Simulation summary

With CCSD(T)//ωB97X-D3(BJ), we obtain for neutral loss of NH₂ on electron ionization of gaseous GaF(NH₂) (products: GaF⁺ + NH₂ + 2 e⁻) (remark: not checked against measurements) a 0 K thermochemical threshold energy of 11.81 eV.

Calculations on the gas-phase ion-pair formation e⁻ + Mg(OH)(OMe) → Mg(OH)⁺ + OCH3⁻ + e⁻ with CCSD(T)//ωB97X-D3(BJ) (remark: not checked against measurements) yield a 0 K thermochemical threshold energy of 10.01 eV.

Calculations on the gas-phase dissociative ionization e⁻ + GaCl2(OH2) → GaCl2 + H2O⁺ + 2 e⁻ with B2GP-PLYP-D3(BJ)//ωB97X-D3(BJ) (remark: not checked against measurements) yield a 0 K thermochemical threshold energy of 13.05 eV.

Calculations on the gas-phase dissociative electron attachment e⁻ + NC4H8 → C4H7N (SMILES C1=NCCC1) + H⁻ (parent molecule: the neutral radical of the pyrrolidino ligand) with B2GP-PLYP-D3(BJ)//ωB97X-D3(BJ) (remark: not checked against measurements) yield a 0 K thermochemical threshold energy of 0.70 eV.

With PBE0-D3(BJ)//ωB97X-D3(BJ), we obtain for the gas-phase dissociative electron attachment e⁻ + nacnac → CH3NC(CH3)CHC(CH3)N + CH3⁻ (parent molecule: the neutral radical of the N,N'-dimethyl-2,4-pentanediiminato ligand) (remark: not checked against measurements) a 0 K thermochemical threshold energy of 3.05 eV.

Calculations on neutral loss of C₂H₄ on electron ionization of gaseous Co(C₂H₄)₂ (products: Co(C₂H₄)⁺ + C₂H₄ + 2 e⁻) with ωB97M-V//ωB97X-D3(BJ) (remark: not checked against measurements; unsure, as CCSD(T) disagrees; the double hybrid and the other functionals disagree; spin-contaminated) yield a 0 K thermochemical threshold energy of 7.65 eV.

Calculations on the ionizing electron–molecule collision e + Mo(NH₃) → NH₃ + Mo⁺ + 2e in the gas phase with r2SCAN-D4//ωB97X-D3(BJ) (remark: not checked against measurements; a ground state's spin is unsure) yield a 0 K thermochemical threshold energy of 7.70 eV.

With PBE0-D3(BJ)//ωB97X-D3(BJ), we obtain for the gas-phase dissociative ionization e⁻ + PH(SiH3) → PH⁺ + SiH3 + 2 e⁻ (remark: not checked against measurements) a 0 K thermochemical threshold energy of 13.07 eV.

With ωB97M-V//ωB97X-D3(BJ), we obtain for the gas-phase dissociative ionization e⁻ + GeH2Cl → GeHCl⁺ + H + 2 e⁻ (remark: not checked against measurements) a 0 K thermochemical threshold energy of 11.21 eV.

Calculations on the gas-phase dissociative electron attachment e⁻ + NEt3 → CH3CH2N(CH2CH2)CH2CH3 + H⁻ (parent molecule: triethylamine) with ωB97M-V//ωB97X-D3(BJ) (remark: not checked against measurements) yield a 0 K thermochemical threshold energy of 3.51 eV.

With ωB97M-V//ωB97X-D3(BJ), we obtain for the gas-phase dissociative ionization e⁻ + GeMe3(OSiH3) → GeMe3⁺ + SiH3O + 2 e⁻ (remark: not checked against measurements) a 0 K thermochemical threshold energy of 11.03 eV.

Calculations on the gas-phase dissociative electron attachment e⁻ + SeH(NMe2) → SeH⁻ + NMe2 with B2GP-PLYP-D3(BJ)//ωB97X-D3(BJ) (remark: not checked against measurements) yield a 0 K thermochemical threshold energy of -0.06 eV.